Calculated properties

subsurface interstitial H in stepped Rh(211), H coverage 15.5 atoms/nm² (11 per cell), most weakly bound atom at its most stable site 2.15–4.3 Å below the surface, the rest staying adsorbed by rev-vdW-DF2 → maximal host-lattice displacement u_max produced jointly by all H atoms in the cell 0.11 Å, E_strain of the host lattice (whole cell, due to all H atoms) 0.32 eV
wurtzite AlN (P63mc), Mg on Al's site next to Zr on Al's site, charge -1, spin 1/2, about Cs symmetry, nucleus: Zr with 5 N at 1.99 to 2.73 Å, part of the defect and with the most spin by DFT-HSE06 (remark: hardly checked against measurements for such a metal; much of the isotropic part may be the PAW potential's error; the isotropic part is numerically unsure by about 3 MHz; the orbital term is left out, and may be large; the isotropic part lacks core polarization) → ⁹¹Zr isotropic hyperfine coupling constant 92.1 MHz
single Sb atom adsorbed at a close-packed step of Ta(110) by DFT-PBEsol → energy change on moving from the terrace to the foot of the step -0.780 eV
zinc-blende gallium arsenide, Ga-B pair (Ga_{As}–B_{Ga}), charge +1, spin 1/2, about Cs symmetry, nucleus: As with 4 Ga at 2.44 to 2.47 Å, 4.04 Å from the atom with the most spin, mean of 2 alike by PBEsol on HSE06 geometries (remark: probably depends on the cell's size) → eQV_zz/h at the ⁷⁵As nucleus 16.0 MHz, local spin population from Voronoi analysis 0.063 electrons
pristine NiSi(010) in the Pnma setting with b as the smallest lattice parameter, Ta atom (bonded to 4 N) of intact adsorbed Ta(NtBu)(NEt2)3, areal coverage of 0.44 per square nanometer by RPBE ΔSCF on r2SCAN+rVV10 geometries (remark: its lab check passed, but had no case like this; the thin slab distorts; the surface is metastable, as it has a lower form; its calibration, in a metal, may not carry over; less sure for a transition metal in a compound) → Ta 4f7/2 binding energy (referenced to the Fermi level, calibrated to one measured line) 24.16 eV
intermediate in the aqueous cleavage of the Ge-Ge bond of GeH2(OH)-GeH3 (a cluster model of germanium) by water (helped by H3PO4), 3 further explicit waters, etchant at 1 mol/L, direct path with no adduct; at this point: with the bond broken and a new group on the center by ωB97M-V/SMD//B3LYP-D4 → IAO partial charge of the central Ge 1.18 e, IAO charge q(Ge) of the leaving atom -0.28 e
interstitial H near the interface of SiO2 on the polar faces of 4H-SiC (model 3), 2.4 Å into the amorphous SiO2 from interface 2, the C face, (000-1), of 4H-SiC against SiO2, bonded to 1 O at charge +1, bonded to 1 O at charge -1 by DFT-HSE06 (remark: one site in one model; includes a wider rearrangement of the stack; its rebonding leaves an atom further out short of a bond; involves a charge that breaks a bond of the interface's own; the H stays a proton, with its electrons on the stack's own atoms; its depth differs with its charge; this method missed its lab check) → Hubbard U of the defect level, U_eff, with q = 0 as the middle charge state 0.89 eV
(Mg, W)-codoped GaN in the rocksalt structure (12.5% and 4.17% of cation sites, respectively), zero pressure, one Ga40Mg6W2N48 SQS by DFT-PBEsol (remark: the same calculation in r2SCAN+rVV10 missed its lab check) → energy difference from the wurtzite phase, E − E_wurtzite 590.7 meV per formula unit